Computed values

| compound | method | remark | result |
|---|---|---|---|
| CdZnTe2(100) [zincblende (110)] deposited on InGaP2(112) [zincblende (110)] | r²SCAN+rVV10 | - | work of separation 0.56 J m-2; shortest nearest-neighbour distance across the interface 2.27 Å; interface dipole potential -0.41 eV |
| AlGaN2(0001) with a NbPt2 overlayer | r²SCAN with HSE06 band edges | this method failed its lab check | electron Schottky barrier 1.94 eV; hole Schottky barrier 2.24 eV |
| CuInS2(110) deposited on GaP(110) | r²SCAN+rVV10 with HSE06 band edges | - | ΔEv (CuInS2 relative to GaP) -0.08 eV |
| Hf5Ga3 on Ga2AsSb(001) | r²SCAN | - | interface energy 0.31 J m-2 |
| NiO(100) deposited on BaMoO4(001) | r²SCAN+rVV10 with HSE06 band edges | - | ΔEv (NiO relative to BaMoO4) 2.32 eV; ΔEc (NiO relative to BaMoO4) 1.43 eV |
| Sb(0001)/Ti-terminated 211 MAX-type Ti2AlC(0001) interface | r²SCAN+rVV10 | - | interfacial distance 2.24 Å |
| junction between In0.25Ga0.75As0.625Sb0.375 and GaSb0.4375As0.5625, strained to InP (001) | HSE06+SOC | - | ΔEc (GaSb0.4375As0.5625 relative to In0.25Ga0.75As0.625Sb0.375) 0.149 eV; ΔEv (In0.25Ga0.75As0.625Sb0.375 relative to GaSb0.4375As0.5625) 0.046 eV; computed energy gap of In0.25Ga0.75As0.625Sb0.375 0.496 eV; computed energy gap of GaSb0.4375As0.5625 0.690 eV |
| CdSnP2(110) deposited on CuAlTe2(110), lattice match 3 | r²SCAN+rVV10 | this method missed its lab check | ΔEv (CdSnP2 relative to CuAlTe2) -0.47 eV; ΔEc (CdSnP2 relative to CuAlTe2) -1.20 eV |